Calculated properties

formula & system & method & remark & kinetic energy of F along the surface normal at t = 6.85 fs [eV] & kinetic energy of F along the surface normal at t = 14.51 fs [eV] & kinetic energy of F along the surface normal at t = 21.83 fs [eV] & kinetic energy of F along the surface normal at t = 31.92 fs [eV] & kinetic energy of F along the surface normal at t = 43.36 fs [eV] & kinetic energy of F along the surface normal at t = 53.7 fs [eV] \\
\hline
initially bare cubic TaN(100), then modified (N replaced by 3 F: 5.2 per nm²) & recoil ejection of F from the surface, kick along the outward normal to the F atom, which has 2 F-Ta bonds to the surface and is outermost, 0.77 nm² cell at 0 K, one trajectory after a recoil of 6.396 eV & r2SCAN molecular dynamics & the fragment may still share charge with the slab where its flight was stopped & 5.49 & 4.12 & 3.18 & 2.38 & 1.95 & 1.67 \\